Task: estimate the r2SCAN molecular dynamics result for one impact of a neutral 6.8 eV Xe atom on clean Pt(111) surface (projectile launched 30° from the normal, aimed to miss one top-layer platinum atom by 0.92 Å and another by 1.86 Å, 0 K substrate) (remark: not checked against measurements; one trajectory, not a mean).
Answer: Xe kinetic energy after reflection 2.45 eV, kinetic energy of reflected xenon normalised to its impact energy (E/E0) 36.0 %, exit angle of the scattered Xe from the surface normal 37 degrees and scattering angle of reflected Xe relative to the incident direction 115 degrees